Cs<sub>4</sub>La<sub>3</sub>CeTe<sub>8</sub> (space group R-3m); r2SCAN+rVV10; average volume per atom: 42.7 A^3/atom